At the PBEsol level, Co₃₅Ti₆₅ (amorphous) (melt-quenched, ferromagnetic initial moments) (remark: a learned potential made the glass) shows a typical distance from Co to the nearest Co of 2.52 Å, a typical distance from Co to the nearest Ti of 2.33 Å and a typical distance from Ti to the nearest Ti of 2.71 Å.